{"formula": "amorphous In-Ga oxide (In:Ga = 1:2)", "case": "O atom (bonded to 1 In and 2 Ga; 2.14 Å from the defect) at interstitial H (charge +1; as a hydroxyl; nearest metals Ga at 2.4 Å, Ga at 2.4 Å, Ga at 3.0 Å, Ga at 3.1 Å and In at 3.4 Å)", "xc": "r²SCAN", "remark": "not checked against measurements; a learned potential made the glass; without the cell's charged background, about 0.2 eV higher per unit of positive charge; with the core hole its sign may differ", "O 1s BE shift (initial state only) vs. mean O BE of the defect-free film [eV]": -0.05, "initial-state O 1s core-level shift (CLS) from the same atom's binding energy in the pristine structure [eV]": 0.35}
{"formula": "amorphous indium zinc oxide with an atomic In:Zn ratio of 1:5", "case": "O atom (bonded to 4 Zn; 2.66 Å from the defect) at an O vacancy (charge +2; the missing O was bonded to 4 Zn; nearest metals Zn at 1.9 Å, Zn at 2.0 Å, Zn at 2.1 Å, Zn at 2.9 Å and Zn at 3.3 Å)", "xc": "r²SCAN", "remark": "not checked against measurements; a learned potential made the glass; without the cell's charged background, about 0.2 eV higher per unit of positive charge; with the core hole its sign may differ", "O 1s BE shift (initial state only) vs. mean O BE of the defect-free film [eV]": 0.35, "initial-state O 1s core-level shift (CLS) from the same atom's binding energy in the pristine structure [eV]": 0.38}